Simulation summary

According to rev-vdW-DF2//r²SCAN+rVV10, the removal of one surface atom as SiF4(g) on Si(111), with one F on each top Si atom, after adsorbing 3.5 F per nm² (1.15 nm² cell) (remark: not checked against measurements; a rebuilt layer, which a real surface needn't reach; an upper bound) has a removal energy at the easiest site found, with any ligands taken from the surface of 1.94 eV.
According to rev-vdW-DF2//r²SCAN+rVV10, the removal of one surface atom as TiF4(g) on rearranged bare-surface C54-TiSi2(001) with 7.7 F atoms per nm² adsorbed (in-plane supercell area: 1.57 nm2) (remark: not checked against measurements; a rebuilt layer, which a real surface needn't reach; an upper bound) has a removal energy at the easiest site found, with any ligands taken from the surface of 2.81 eV.
According to RPBE//r²SCAN+rVV10, the removal of one surface atom as SrF2(g) on SrTiO3(001) (tetragonal, SrO-terminated), bare before adsorption of 9.9 HF per nm² (in-plane supercell area: 1.21 nm2) (remark: not checked against measurements; a rebuilt layer, which a real surface needn't reach; an upper bound) has a removal energy at the easiest site found, with any ligands taken from the surface of 2.92 eV.
At the rev-vdW-DF2//r²SCAN+rVV10 level, the removal of one surface atom as Au(g) on initially bare Au(100), after adsorbing 3.0 F per nm² (1.34 nm² cell) (remark: not checked against measurements; an upper bound) shows a removal energy at the easiest site found, with any ligands taken from the surface of 3.82 eV.
At the r²SCAN+rVV10 level, the removal of one surface atom as ZrO2(g) on initially bare ZrN(100) with 2.4 N per 100 Å² replaced by O (in-plane supercell area: 0.84 nm2) (remark: not checked against measurements; an upper bound) shows a removal energy at the easiest site found, with any ligands taken from the surface of 10.46 eV.
According to rev-vdW-DF2//r²SCAN+rVV10, the removal of one surface atom as Mo(g) on initially clean Mo(100) after adsorption of 1.3 Br atoms per nm² (in-plane supercell area: 0.79 nm2) (remark: not checked against measurements; a rebuilt layer, which a real surface needn't reach; an upper bound; r2SCAN+rVV10's magnetism here may be an artefact) has a removal energy at the easiest site found, with any ligands taken from the surface of 7.15 eV.
At the r²SCAN+rVV10 level, the removal of one surface atom as ZrBr4(g) on rearranged configuration of clean monoclinic ZrO2(001) after HBr adsorption at 5.6 molecules/nm² (in-plane supercell area: 1.07 nm2) (remark: not checked against measurements; a rebuilt layer, which a real surface needn't reach; an upper bound) shows a removal energy at the easiest site found, with any ligands taken from the surface of 4.19 eV.
According to rev-vdW-DF2//r²SCAN+rVV10, the removal of one surface atom as CCl2(g) on H-terminated 2×1 diamond(100) surface (one H per dimer atom) carrying 2.0 adsorbed HCl per nm² (in-plane supercell area: 1.01 nm2) (remark: not checked against measurements; a rebuilt layer, which a real surface needn't reach; an upper bound) has a removal energy at the easiest site found, with any ligands taken from the surface of 5.97 eV.
According to r²SCAN+rVV10, the removal of one surface atom as WF4(g) on initially bare W(100), after adsorbing 7.5 F per nm² (0.80 nm² cell) (remark: not checked against measurements; an upper bound; r2SCAN+rVV10's magnetism here may be an artefact) has a removal energy at the easiest site found, with any ligands taken from the surface of 8.37 eV.
At the HSE06//r²SCAN+rVV10 level, the removal of one surface atom as H2O(g) on HCl/β-Ga2O3(010) (reconstructed, initially bare, HCl coverage 10.2 nm⁻²) (in-plane supercell area: 1.37 nm2) (remark: not checked against measurements; a rebuilt layer, which a real surface needn't reach; an upper bound) shows a removal energy at the easiest site found, with any ligands taken from the surface of 1.22 eV.
According to r²SCAN+rVV10, the removal of one surface atom as InCl3(g) on initially bare amorphous InGaZnO4, after adsorbing 6.0 HCl per nm² (1.16 nm² cell) (remark: not checked against measurements; a rebuilt layer, which a real surface needn't reach; an upper bound; one patch of a glass that a learned potential made) has a removal energy at the easiest site found, with any ligands taken from the surface of 4.71 eV.
According to HSE06//r²SCAN+rVV10, the removal of one surface atom as PI3(g) on initially bare InP(110), after adsorbing 4.1 I per nm² (1.47 nm² cell) (remark: not checked against measurements; a rebuilt layer, which a real surface needn't reach; an upper bound) has a removal energy at the easiest site found, with any ligands taken from the surface of 5.65 eV.
At the r²SCAN+rVV10 level, the removal of one surface atom as NH3(g) on H/GaN(10-10) with 18.3 H atoms nm⁻² adsorbed on the originally clean surface (in-plane supercell area: 0.99 nm2) (remark: not checked against measurements; a rebuilt layer, which a real surface needn't reach; an upper bound) shows a removal energy at the easiest site found, with any ligands taken from the surface of 2.62 eV.
At the rev-vdW-DF2//r²SCAN+rVV10 level, the removal of one surface atom as Ag(g) on initially clean Ag(111) after adsorption of 27.8 F atoms per nm² (in-plane supercell area: 0.86 nm2) (remark: not checked against measurements; a rebuilt layer, which a real surface needn't reach; an upper bound) shows a removal energy at the easiest site found, with any ligands taken from the surface of 2.81 eV.
At the RPBE//r²SCAN+rVV10 level, the removal of one surface atom as Rh(g) on initially clean Rh(100) after adsorption of 3.5 Cl atoms per nm² (in-plane supercell area: 1.15 nm2) (remark: not checked against measurements; an upper bound) shows a removal energy at the easiest site found, with any ligands taken from the surface of 5.16 eV.
At the r²SCAN+rVV10 level, the removal of one surface atom as TiBr4(g) on initially bare rutile TiO2(110) surface at HBr coverage of 5.2 nm⁻² (in-plane supercell area: 1.15 nm2) (remark: not checked against measurements; a rebuilt layer, which a real surface needn't reach; an upper bound; sensitive to the slab's thickness) shows a removal energy at the easiest site found, with any ligands taken from the surface of 3.73 eV.
At the RPBE//r²SCAN+rVV10 level, the removal of one surface atom as Ir(g) on initially clean Ir(100) after adsorption of 27.2 O atoms per nm² (in-plane supercell area: 1.18 nm2) (remark: not checked against measurements; a rebuilt layer, which a real surface needn't reach; an upper bound) shows a removal energy at the easiest site found, with any ligands taken from the surface of 5.73 eV.
According to rev-vdW-DF2//r²SCAN+rVV10, the removal of one surface atom as H2O(g) on initially bare rutile GeO2(110), after adsorbing 2.8 HBr per nm² (1.07 nm² cell) (remark: not checked against measurements; an upper bound; sensitive to the slab's thickness) has a removal energy at the easiest site found, with any ligands taken from the surface of 2.96 eV.
At the rev-vdW-DF2//r²SCAN+rVV10 level, the removal of one surface atom as SiH(g) on 4H-SiC(000-1), with one H on each top C atom, after adsorbing 4.1 H per nm² (0.98 nm² cell) (remark: not checked against measurements; a rebuilt layer, which a real surface needn't reach; an upper bound; on the hexagonally stacked one of this polytype's two terraces) shows a removal energy at the easiest site found, with any ligands taken from the surface of 9.09 eV.
According to RPBE//r²SCAN+rVV10, the removal of one surface atom as CuF2(g) on initially clean Cu(100) after adsorption of 11.8 F atoms per nm² (in-plane supercell area: 1.01 nm2) (remark: not checked against measurements; a rebuilt layer, which a real surface needn't reach; an upper bound) has a removal energy at the easiest site found, with any ligands taken from the surface of 1.23 eV.
According to rev-vdW-DF2//r²SCAN+rVV10, the removal of one surface atom as GaCl2(g) on Cl/GaAs(110) with 13.3 Cl atoms nm⁻² adsorbed on the originally clean surface (in-plane supercell area: 1.35 nm2) (remark: not checked against measurements; a rebuilt layer, which a real surface needn't reach; an upper bound) has a removal energy at the easiest site found, with any ligands taken from the surface of 2.69 eV.